Computed values

[rev-vdW-DF2] CH3N(CH)CH2 adsorbed on the (10-11) facet of Ni2Al3 with Al as the terminating layer: net Bader charge on the adsorbate = -2.24 e, work function change on adsorption (one adsorbate per 1.21 nm²) = -0.35 eV, highest harmonic wavenumber of the adsorbate = 3015 cm-1
[rev-vdW-DF2] N2O* on CH2CHCH2-precovered Rh(111), 3.0 CH2CHCH2 nm⁻², lateral cell area: 1.01 nm²: net Bader charge on the adsorbate = -0.78 e, work function change on adsorption = 0.52 eV, highest harmonic wavenumber of the adsorbate = 1516 cm-1
[rev-vdW-DF2] MoO2I2* on CH3-precovered Mo(110), 7.1 CH3 nm⁻², lateral cell area: 1.12 nm²: net Bader charge on the adsorbate = -2.02 e, work function change on adsorption = 1.15 eV, highest harmonic wavenumber of the adsorbate = 533 cm-1
[rev-vdW-DF2] adsorbed SiH4 on the Si-terminated CoSi2(111) slab with a preadsorbed acac coverage of 3.4 nm⁻², 1.49 nm² cell, acac: acetylacetonate (remark: the surface itself rearranges; the layer rearranges into a lower form than its reference; the layer has a lower arrangement that the search missed): net Bader charge on the adsorbate = 0.00 e, work function change on adsorption = 0.06 eV, highest harmonic wavenumber of the adsorbate = 2192 cm-1
[rev-vdW-DF2] (CH3)2NNH2 adsorbed on Ir(111) precovered with 7.8 Cl per nm², 1.03 nm² cell (remark: the search may have missed a lower arrangement of the layer): net Bader charge on the adsorbate = 0.40 e, work function change on adsorption = -0.84 eV, highest harmonic wavenumber of the adsorbate = 3213 cm-1